Calculated properties

Task: estimate the DFT-LDA result for substitutional zinc on the indium site (Zn_In) in ClHgIn in #139 (site fraction 1/10).
Answer: density of states within about 0.4 eV of the Fermi level 0.111 states/eV per atom

Q: What does MS1 give for the In3Mg2Pd2 (100) surface in #12 (9.1 Å thin film)?
A: The density of states within about 0.2 eV of the Fermi level is 0.372 states/eV per atom.

Q: What does HSE06 hybrid DFT give for the CO3Sr (010) surface in #11 (10.1 Å thin film)?
A: The ionization potential is 7.23 eV.

Q: What does HSE06 hybrid DFT give for the Fe2Pd5 (001) surface in #15 (3.5 Å thin film) (remark: doubtful: the cells may be in different spin or electronic states, so their differences needn't come from the stated change)?
A: The spin polarisation near the Fermi level is 19.20 %.